DFT results

At the HSE06-D3(BJ)//r2SCAN+rVV10 level, the reaction Si-H* + Al(acac)3 → Si-Al(acac)2* + Hacac (ligand exchange on a hydrogen-ended surface) on H:Si(100)-2×1 with both atoms of every dimer singly terminated (simulation cell of area 1.18 nm²) (remark: crowded by its periodic images; its k-points omit Γ, so the gap may be too wide) shows a calculated gap of the thin slab with its surface states (at the transition state) of 2.09 eV.
At the HSE06-D3(BJ)//r2SCAN+rVV10 level, the reaction Ti(NMe2)3* → Ti(NMe2)2* + NMe2* (further dissociation; following Ti(NMe2)4 → Ti(NMe2)3* + NMe2*; the grafted Ti is bonded to three O of the surface) on clean anatase TiO2(101) (simulation cell of area 1.16 nm²) shows a calculated gap of the thin slab with its surface states (before the step) of 2.28 eV, a highest occupied level of the slab (before the step, relative to vacuum) of -5.46 eV, a lowest unoccupied level of the slab (before the step, relative to vacuum) of -3.18 eV, a calculated gap of the thin slab with its surface states (at the transition state) of 2.26 eV and a calculated gap of the thin slab with its surface states (with the products adsorbed) of 2.32 eV.
According to HSE06-D3(BJ)//r2SCAN+rVV10, the etch step *ZrF2 + *O + HF(g) + H2O(g) → *ZrF2-F + *O-H + H2O(g) (HF splitting its H-F bond over ZrF2 and O, with H2O as the proton's relay) on fluorinated monoclinic ZrO2(001), with 7.5 bridging F per nm² (in-plane cell area of 1.07 nm²) has a calculated gap of the thin slab with its surface states (before the step) of 5.55 eV, a highest occupied level of the slab (before the step, relative to vacuum) of -8.92 eV, a lowest unoccupied level of the slab (before the step, relative to vacuum) of -3.36 eV, a calculated gap of the thin slab with its surface states (after the step, with any gaseous product gone) of 5.54 eV, a highest occupied level of the slab (after the step, with any gaseous product gone, relative to vacuum) of -9.00 eV and a lowest unoccupied level of the slab (after the step, with any gaseous product gone, relative to vacuum) of -3.46 eV.
According to HSE06-D3(BJ)//r2SCAN+rVV10, the reaction O-Ti(C5H5)(NMe2)2* + H2O → O-Ti(C5H5)(NMe2)(OH)* + HNMe2 (co-reactant's ligand exchange; following O-H* + TiCp(NMe2)3 → O-Ti(C5H5)(NMe2)2* + HNMe2; the grafted Ti is bonded to one O of the surface) on α-cristobalite SiO2(101) with 4.9 single silanols per nm² (1.63 nm² cell) has a calculated gap of the thin slab with its surface states (before the step) of 4.35 eV, a highest occupied level of the slab (before the step, relative to vacuum) of -5.98 eV, a lowest unoccupied level of the slab (before the step, relative to vacuum) of -1.63 eV, a calculated gap of the thin slab with its surface states (at the transition state) of 3.40 eV, a calculated gap of the thin slab with its surface states (after the step, with any gaseous product gone) of 4.07 eV and a highest occupied level of the slab (after the step, with any gaseous product gone, relative to vacuum) of -5.98 eV.
At the HSE06-D3(BJ)//r2SCAN+rVV10 level, the etch step CH3Cl(g) → CH3 (on 1 Ge) + Cl (on 1 Si) (CH3Cl breaking its C-Cl bond) on Si0.5Ge0.5(100) p(2×2), clean, with buckled (asymmetric) dimers (in-plane cell area of 1.22 nm²) (remark: its k-points omit Γ, so the gap may be too wide; one random arrangement of the alloy) shows a calculated gap of the thin slab with its surface states (before the step) of 0.92 eV, a highest occupied level of the slab (before the step, relative to vacuum) of -5.42 eV, a lowest unoccupied level of the slab (before the step, relative to vacuum) of -4.51 eV, a calculated gap of the thin slab with its surface states (at the transition state) of 0.97 eV and a calculated gap of the thin slab with its surface states (with the products adsorbed) of 0.79 eV.
According to HSE06-D3(BJ)//r2SCAN+rVV10, the reaction O-H* + O-Zn(OH)* → (O)2Zn* + H2O (condensation; following O-H* + ZnMe2 → O-ZnMe* + CH4 and then O-ZnMe* + H2O → O-Zn(OH)* + CH4; the grafted Zn is bonded to one O and two OH of the surface) on α-Al2O3(0001) hydroxylated to 15.3 bridging OH/nm² (simulation cell of area 1.37 nm²) has a calculated gap of the thin slab with its surface states (before the step) of 5.82 eV, a highest occupied level of the slab (before the step, relative to vacuum) of -6.95 eV, a lowest unoccupied level of the slab (before the step, relative to vacuum) of -1.13 eV, a calculated gap of the thin slab with its surface states (at the transition state) of 4.97 eV, a calculated gap of the thin slab with its surface states (after the step, with any gaseous product gone) of 3.54 eV and a highest occupied level of the slab (after the step, with any gaseous product gone, relative to vacuum) of -6.29 eV.
At the HSE06-D3(BJ)//r2SCAN+rVV10 level, the etch step (*Ge)(*GeF)2GeF + HF(g) → (*GeF)2GeF2 + *GeH (HF breaking the Ge-Ge back bond) on slab of Ge(110) whose top-layer atoms are each capped with one F (in-plane cell area of 1.36 nm²) (remark: its k-points omit Γ, so the gap may be too wide) shows a calculated gap of the thin slab with its surface states (before the step) of 2.43 eV, a highest occupied level of the slab (before the step, relative to vacuum) of -7.88 eV, a lowest unoccupied level of the slab (before the step, relative to vacuum) of -5.45 eV, a calculated gap of the thin slab with its surface states (at the transition state) of 2.02 eV and a calculated gap of the thin slab with its surface states (with the products adsorbed) of 2.41 eV.
According to HSE06-D3(BJ)//r2SCAN+rVV10, the reaction NH3(g) + C2H5* → NH2* + C2H6(g) (exchange with a surface group; the molecule's H atom bonds to the surface group's C atom, and the rest of the molecule stays on the surface) at a surface Al atom on otherwise clean AlN(10-10) (a neighbouring N bears H, 1.23 nm² cell) (remark: its k-points omit Γ, so the gap may be too wide) has a calculated gap of the thin slab with its surface states (before the step) of 4.07 eV, a highest occupied level of the slab (before the step, relative to vacuum) of -6.13 eV, a lowest unoccupied level of the slab (before the step, relative to vacuum) of -2.06 eV, a calculated gap of the thin slab with its surface states (at the transition state) of 3.70 eV, a calculated gap of the thin slab with its surface states (after the step, with any gaseous product gone) of 3.81 eV and a highest occupied level of the slab (after the step, with any gaseous product gone, relative to vacuum) of -5.61 eV.
At the r2SCAN+rVV10 level, a neutral Ga atom on Si's site in biaxially strained H-passivated Si(001)-2×1 (ε = −3.0%) (simulation cell of area 2.22 nm²) (remark: its k-points omit Γ, so the gap may be too wide) shows a calculated gap of the thin slab with its surface states (with Ga in the third atomic layer (between the dimer rows)) of 0.12 eV and a calculated gap of the thin slab with its surface states (with Ga in the third atomic layer (under a dimer row)) of 0.13 eV.
At the HSE06-D3(BJ)//r2SCAN+rVV10 level, the reaction O-H* + GeBr4 → O-GeBr3* + HBr (first ligand exchange) on hydroxylated monoclinic HfO2(-111) surface bearing 2.3 terminal OH and 2.3 bridging OH per nm² (simulation cell of area 1.31 nm²) (remark: other bonds change too) shows a calculated gap of the thin slab with its surface states (after the step, with any gaseous product gone) of 4.68 eV, a highest occupied level of the slab (after the step, with any gaseous product gone, relative to vacuum) of -7.82 eV and a lowest unoccupied level of the slab (after the step, with any gaseous product gone, relative to vacuum) of -3.14 eV.
According to r2SCAN+rVV10, the etch step *Ga + *NH + HF(g) + NH3(g) → *Ga-F + *NH-H + NH3(g) (HF splitting its H-F bond over Ga and NH, with NH3 as the proton's relay) on (10-10) face of GaN with one F adsorbed on each topmost Ga site and one H on each topmost N site (in-plane cell area of 0.99 nm²) has a calculated gap of the thin slab with its surface states (before the step) of 2.90 eV.